formula	system	functional	remark	result
Zn3Sr on amorphous HfO2	-	r2SCAN with HSE06 band edges	a learned potential made the glass; doubtful	hole Schottky barrier 4.625 eV
HfSi₂/Si(110), with interfacial Be	-	r²SCAN	-	interface energy per unit area 1.10 J/m2
P63/mmc NiSb(10-11) on C2/c SrGa4O7(110)	-	r2SCAN+rVV10	this method failed a lab check: work of separation	W_sep 1.40 J/m2
a-Zr₀.₈La₀.₂O₁.₃₈N₀.₃₅ on GaN	-	dielectric-dependent PBE0	a learned potential made the glass	theoretical forbidden gap width of the dielectric 4.127 eV
Fm-3m BaO(100) on Fm-3m GeTe(100)	-	r2SCAN+rVV10	-	W_sep 0.77 J/m2; closest atomic contact across the interface 1.79 Å; interfacial dipole -2.51 eV
Fd-3m HfW2(100) on Pnma Sb2Se3(100)	-	r2SCAN+rVV10 with HSE06 band edges	this method failed a lab check: a barrier's change between two metals on one substrate	electron Schottky barrier 0.63 eV; hole Schottky barrier 0.71 eV
P42/mnm GeO2(110) on Pa-3 RuSe2(100)	-	r2SCAN+rVV10	-	W_sep 1.28 J/m2; closest atomic contact across the interface 2.36 Å; interfacial dipole 1.68 eV
Cr(110) coating on NaCl(001) (rock salt type)	-	r2SCAN+rVV10	this method failed a lab check: a work of adhesion's change between two substrates	W_sep 0.47 J/m2; min(W_sep, 2γ_metal) 0.47 J/m2; contact angle (CA) 148 deg
AlAs₁₋ₓPₓ (x = 0.375)/AlAs heterostructure, (110) orientation, at the in-plane lattice constant of GaAs	-	HSE06+SOC	-	conduction band offset ΔEc (positive if lower in AlAs₀.₆₂₅P₀.₃₇₅) 0.118 eV; valence band offset ΔEv (positive if lower in AlAs) -0.135 eV; theoretical energy gap of AlAs₀.₆₂₅P₀.₃₇₅ 1.986 eV; theoretical energy gap of AlAs 1.969 eV
ErSi/Si(111), with interfacial Be	-	r2SCAN with HSE06 band edges	this method failed its lab check; 4f levels left out	electron Schottky barrier 0.53 eV; hole Schottky barrier 0.59 eV
Pd(001) coating on BaWO₄(101) (scheelite type)	-	r2SCAN+rVV10 with HSE06 band edges	-	electron Schottky barrier 3.16 eV
Ti₃SiC₂(0001)/4H-SiC(0001) interface with interstitial fluorine	3.05×10¹⁴ cm⁻²	HSE06	a lone dopant may differ; an idealized interface; the same calculation in r2SCAN failed its lab check on Si and Ge	relative energy of the interstitial in the interior of 4H-SiC (main interface site = 0) 3.98 eV; ΔE (interface interstitial minus main interface site) 0.00 eV; energy of the interstitial configuration in the interior of the Ti₃SiC₂ layer, measured from the primary interface site 0.71 eV